CuAuSn (I4/mmm), +2% biaxial strain in the (001) plane / r²SCAN / density of states within about 0.2 eV of the Fermi level: 0.301 states/eV per atom / mean in-plane stress, positive in tension: 1.913 GPa
trigonal NbHf$_{2}$Se$_{2}$Te$_{4}$ (P3m1), biaxial ε$_{∥}$ = +3%, (0001) plane / revTPSS / density of states within about 0.2 eV of the Fermi level: 0.424 states/eV per atom
monoclinic InLa$_{4}$SbSe$_{2}$ (P2/m) / AM05 / density of states within about 0.2 eV of the Fermi level: 0.514 states/eV per atom
EuCa2Ga4 (Immm) / PBEsol / density of states within about 0.2 eV of the Fermi level: 1.079 states/eV per atom / spin polarisation near the Fermi level: 59.05 % / largest spin moment on one atom: 6.512 μB
trigonal vanadium titanium molybdenum sulfide VTiMoS$_{6}$ (P3m1), with the lattice vectors of WTiMoS$_{6}$ / rVV10 (remark: doubtful: the average over energy may be far from the value at the Fermi level itself, and can even change the other way) / density of states within about 0.2 eV of the Fermi level: 0.357 states/eV per atom
L12 SnPt$_{3}$ (Pm-3m), uniaxial strain ∥ [111]: +2%, transverse dimensions constant / r²SCAN / density of states within about 0.2 eV of the Fermi level: 0.292 states/eV per atom / mean Fermi velocity: 3.092 10⁵ m/s / energy relative to the unstrained cell: 6.031 meV/atom / uniaxial stress, positive in tension: 5.783 GPa
BiCa₂HfO₆ (No. 2), keeping the Ba₂HfBiO₆ lattice / r²SCAN / density of states within about 0.2 eV of the Fermi level: 0.330 states/eV per atom
Ti2Ag3Al3 (Pmmm), on the lattice of Ti2Zn3Al3 / r²SCAN / density of states within about 0.2 eV of the Fermi level: 0.653 states/eV per atom
tetragonal strontium rhodium cobalt silicide Sr$_{2}$RhCoSi$_{2}$ (P-4m2) / vdW-DF3-opt2 / density of states within about 0.2 eV of the Fermi level: 0.536 states/eV per atom
tetragonal Ir$_{2}$BaBAs (I4mm) / LDA / density of states within about 0.2 eV of the Fermi level: 0.278 states/eV per atom
tetragonal ZrCrIr$_{6}$ intermetallic (P4/mmm) / r²SCAN / density of states within about 0.2 eV of the Fermi level: 0.715 states/eV per atom / spin polarisation near the Fermi level: 21.63 % / largest spin moment on one atom: 2.307 μB
trigonal Mg$_{2}$Y$_{3}$Sn intermetallic (P-3m1) / mBEEF / density of states within about 0.2 eV of the Fermi level: 0.604 states/eV per atom
monoclinic TiMo$_{4}$Ru intermetallic (C2/m) / r²SCAN / density of states within about 0.2 eV of the Fermi level: 0.729 states/eV per atom
tetragonal Cu$_{2}$Ag intermetallic (I4/mmm), with the lattice vectors of Pd$_{2}$Ag / vdW-DF-cx / density of states within about 0.2 eV of the Fermi level: 0.325 states/eV per atom / mean Fermi velocity: 9.870 10⁵ m/s
tetragonal Ag$_{7}$Cu intermetallic (P4/mmm) / vdW-DF-cx / density of states within about 0.2 eV of the Fermi level: 0.278 states/eV per atom
hexagonal Ni$_{3}$Ti$_{3}$Si$_{2}$Ge (P-6), with the lattice vectors of Ti$_{3}$Pd$_{3}$Si$_{2}$Ge / HSE06 / density of states within about 0.2 eV of the Fermi level: 0.295 states/eV per atom